First-principles data

Compound & Space group & System & Theory & Result \\
\hline
YAsTeSe & R3m & - & GGA-PBEsol & density of states within about 0.2 eV of the Fermi energy 0.371 states/eV per atom; average band velocity magnitude at E_F 3.892 10⁵ m/s \\
NbRuCo & Imma & +2% (100) biaxial strain & GGA-PBEsol & density of states within about 0.2 eV of the Fermi energy 1.416 states/eV per atom; E(ε) − E(0) 14.78 meV per atom; mean in-plane normal stress in the tension-positive convention 8.234 GPa \\
NbMoSe₂Te₂ & P6̄m2 & - & PBE+rVV10L & density of states within about 0.2 eV of the Fermi energy 0.786 states/eV per atom \\
caesium chromium tribromide & C2/m & at the lattice parameters of CsCrCl₃ & GGA-PBEsol & density of states within about 0.2 eV of the Fermi energy 0.447 states/eV per atom; electron spin polarization in an energy window around E_F 98.86 %; max. atomic spin moment m_s 3.581 Bohr magnetons \\
Nd3Tl & Pm-3m & - & LDA+U & density of states within about 0.2 eV of the Fermi energy 0.983 states/eV per atom; average band velocity magnitude at E_F 3.095 10⁵ m/s; electron spin polarization in an energy window around E_F 14.37 %; max. atomic spin moment m_s 3.261 Bohr magnetons \\
CoCuSn₂ & P3̄m1 & -2.4% (112̄0) biaxial strain & optB86b-vdW & density of states within about 0.2 eV of the Fermi energy 0.626 states/eV per atom; average band velocity magnitude at E_F 5.604 10⁵ m/s; E(ε) − E(0) 10.33 meV per atom; mean in-plane normal stress in the tension-positive convention -3.992 GPa \\
ordered Co₂Hf₀.₅Zr₀.₅Si₂ & C2/m & - & r²SCAN & density of states within about 0.2 eV of the Fermi energy 0.441 states/eV per atom \\
B2AsN & R3m & - & GFN1-xTB (tight binding) & density of states within about 0.2 eV of the Fermi energy 0.029 states/eV per atom \\